Calculated properties

[PBEsol] Co2ZrSi2 (space group I4/mmm), (100) surface, 3.7 Å film: density of states within about 0.2 eV of the Fermi level = 0.891 states/eV per atom
[revPBE] N2TiZr (space group Pmmn): density of states within about 0.2 eV of the Fermi level = 0.334 states/eV per atom